Task: estimate the r²SCAN result for triclinic SnZnCu₂Se₃S [P1, #1].
Answer: shear modulus 28 GPa and modulus of elasticity 74 GPa

Q: What does r²SCAN+rVV10 give for rhombohedral BiY₄Te₃ [R3̄m, #166]?
A: The shear modulus is 31 GPa and the modulus of elasticity is 80 GPa.

Task: estimate the r²SCAN+rVV10 result for C6H9AsO6 [R3c].
Answer: shear modulus 4 GPa and modulus of elasticity 12 GPa

Q: What does r²SCAN+rVV10 give for orthorhombic Sm₂BaSe₄ [Pnma, #62]?
A: The shear modulus is 27 GPa and the modulus of elasticity is 68 GPa.

Task: estimate the r²SCAN+rVV10 result for BiAl7Si16O42(O2)3 [P1].
Answer: shear modulus 39 GPa and modulus of elasticity 96 GPa

Task: estimate the r²SCAN+U result for monoclinic FeCu₁₆Y₇O₃₂ [C2, #5].
Answer: shear modulus 70 GPa and modulus of elasticity 185 GPa

Q: What does r²SCAN give for orthorhombic Al₂MnGe [Cmcm, #63]?
A: The shear modulus is 73 GPa and the modulus of elasticity is 177 GPa.

Q: What does r²SCAN+rVV10 give for tetragonal Zn₈Cu₄Sr [I4/mmm, #139]?
A: The shear modulus is 18 GPa and the modulus of elasticity is 51 GPa.

Q: What does r²SCAN give for rhombohedral Ir₂Ba₃O₉ [R3̄c, #167]?
A: The shear modulus is 32 GPa and the modulus of elasticity is 85 GPa.

Q: What does PBEsol give for orthorhombic Rh₂Sc₇Te₂ [Imm2, #44]?
A: The shear modulus is 37 GPa and the modulus of elasticity is 96 GPa.

Q: What does r²SCAN+rVV10 give for monoclinic In₂Li₂SiSe₆ [Cc, #9]?
A: The shear modulus is 17 GPa and the modulus of elasticity is 42 GPa.

Q: What does r²SCAN+U give for Bi2MnScO6 [C2/c]?
A: The shear modulus is 61 GPa and the modulus of elasticity is 151 GPa.

Q: What does r²SCAN give for MoSi2-type ZnTi₂?
A: The shear modulus is 60 GPa and the modulus of elasticity is 154 GPa.

Task: estimate the PBEsol result for orthorhombic Zn₄Ti [Imma, #74].
Answer: shear modulus 49 GPa and modulus of elasticity 128 GPa

Task: estimate the r²SCAN result for orthorhombic AlZn₅La₂ [Amm2, #38].
Answer: shear modulus 42 GPa and modulus of elasticity 105 GPa

Q: What does r²SCAN give for rhombohedral IrSi₆₄ [R3̄m, #166]?
A: The shear modulus is 60 GPa and the modulus of elasticity is 149 GPa.

Task: estimate the r²SCAN result for Cu16CoMo7O32 [P1].
Answer: shear modulus 18 GPa and modulus of elasticity 48 GPa

Task: estimate the r²SCAN result for monoclinic ZnPt₁₀Mn₄Ge [P2/m, #10].
Answer: shear modulus 73 GPa and modulus of elasticity 196 GPa

Q: What does r²SCAN give for tetragonal FeCu₂GeSe₄ [I4̄2m, #121]?
A: The shear modulus is 28 GPa and the modulus of elasticity is 73 GPa.

Task: estimate the r²SCAN result for hexagonal Sc₃Si₅ [P6̄2m, #189].
Answer: shear modulus 78 GPa and modulus of elasticity 187 GPa

Task: estimate the r²SCAN+D4 result for trigonal La₄P₂I₃ [P3̄m1, #164].
Answer: shear modulus 15 GPa and modulus of elasticity 39 GPa

Q: What does r²SCAN give for orthorhombic Mn₂YGeC [Cmcm, #63]?
A: The shear modulus is 70 GPa and the modulus of elasticity is 169 GPa.

Q: What does r²SCAN+U give for orthorhombic V₁₀SrO₁₅ [Cmce, #64]?
A: The shear modulus is 85 GPa and the modulus of elasticity is 219 GPa.

Task: estimate the r²SCAN result for Dy2MgSi2 [P4/mbm].
Answer: shear modulus 66 GPa and modulus of elasticity 156 GPa

Task: estimate the r²SCAN+rVV10 result for cubic K₃AsSe₃ [P2₁3, #198].
Answer: shear modulus 9 GPa and modulus of elasticity 23 GPa

Task: estimate the r²SCAN result for hexagonal Zn₃Pt₂Y [P6/mmm, #191].
Answer: shear modulus 54 GPa and modulus of elasticity 144 GPa

Q: What does r²SCAN+rVV10 give for tetragonal ordered CdTe₀.₅Se₀.₅ [I4̄2d, #122]?
A: The shear modulus is 14 GPa and the modulus of elasticity is 38 GPa.

Q: What does r²SCAN+rVV10 give for MgZr3 [Pm-3m]?
A: The shear modulus is 43 GPa and the modulus of elasticity is 109 GPa.

Q: What does r²SCAN+rVV10 give for rhombohedral Zr₂Mg [R3̄m, #166]?
A: The shear modulus is 45 GPa and the modulus of elasticity is 112 GPa.

Q: What does r²SCAN+rVV10 give for rhombohedral Pb₂SeI₂ [R3̄m, #166]?
A: The shear modulus is 11 GPa and the modulus of elasticity is 28 GPa.

Task: estimate the r²SCAN+U result for triclinic Cr₇Ca₈SbF₄₀ [P1̄, #2].
Answer: shear modulus 31 GPa and modulus of elasticity 78 GPa

Q: What does r²SCAN give for tetragonal Pd₄Fe [I4/m, #87]?
A: The shear modulus is 54 GPa and the modulus of elasticity is 147 GPa.